Computed values

Within r2SCAN molecular dynamics, a recoiling Si atom in Si (space group Fd-3m) (bonded to 4 Si, 144-atom cell at 0 K, kicked along [1 0.31 -0.38], 56° from pointing at a bonded neighbour, on a line that passes 0.2 Å from the Si atom 4.5 Å ahead, one trajectory after a recoil of 17.2 eV) is found to have a recoil atom kinetic energy after 38.88 fs of 1.00 eV, a recoil atom kinetic energy after 55.01 fs of 0.63 eV and a recoil atom kinetic energy after 84.07 fs of 0.06 eV.
Within DFT-r2SCAN, a Zn atom (with a share of the trapped electrons; neighbours O at 1.95, 2.00 and 2.14 Å; nearest metal Zn at 2.48 Å; 3.54 Å from the defect) at interstitial H (charge -1; as a hydroxyl; nearest metals Zn at 2.3 Å, In at 2.4 Å, Zn at 2.4 Å, Zn at 2.5 Å and Zn at 2.8 Å) in am-InGaZnO4 (remark: a learned potential made the glass; it may ionize in a larger cell; metals trap two of the electrons, and in HSE06 such forms are almost never as stable as charge +1; includes a lasting rearrangement of the glass) is found to have a change in atomic-sphere s occupancy Δns (same atom, with the defect minus without) of 0.10.